First-principles data

TiO2 [Pmn21], on the lattice of HfO2 | AM05 | calculated band gap Eg 1.7 eV [measured: unstrained TiO2 (tetragonal): band gap = 3.05 eV]
half-Heusler TaPtGa, uniaxially strained by +2% along [110], zero transverse strain | DD-RSH-CAM | calculated band gap Eg 1.0 eV
trigonal ordered Ge₀.₅Si₂Sn₀.₅C₂ [P3m1] | HSE06 | calculated band gap Eg 0.0 eV
monoclinic ordered BBr₀.₅I₂.₅ [Pm], at p = 8 GPa | PBEsol+D3(BJ) | calculated band gap Eg 1.2 eV
cubic Zn₃Al [Pm3̄m] | HSE06 | calculated band gap Eg 0.0 eV
trigonal BaMoBiO₆ [P312], at the lattice parameters of BaMoSbO₆ | HSE06 | calculated band gap Eg 0.0 eV
orthorhombic Rb₂PdS₂ [Immm], +0.5% [100] uniaxial strain | HSE06 | calculated band gap Eg 2.2 eV
monoclinic ordered Cd₀.₂₅Zn₀.₇₅WO₄ [P2], ε_biax = +2% in the (100) plane, all other strains zero | HSE06 | calculated band gap Eg 4.4 eV
tetragonal Zr₂AuAg [I4/mmm] | LDA | calculated band gap Eg 0.0 eV
orthorhombic Ti₄C₃N [Cmmm] | HSE06 | calculated band gap Eg 0.0 eV
BaSe2O6 [R3] | HSE06+D3(BJ) | calculated band gap Eg 4.4 eV
tetragonal AgCuAl₆ [P4/mmm] | M06-SX | calculated band gap Eg 0.0 eV
orthorhombic La₃PS₂ [Immm], at the lattice parameters of Y₃PS₂ | r2SCAN | calculated band gap Eg 0.0 eV
Al5P2AsBi2 [I-4m2] | HISS | calculated band gap Eg 1.2 eV
trigonal HfTi₂S₆ [P3̄1m], at the lattice parameters of HfNb₂S₆ | r2SCAN+rVV10 | calculated band gap Eg 0.4 eV
KLiCu2Br4 [I222] | evGW0@r2SCAN | calculated band gap Eg 4.0 eV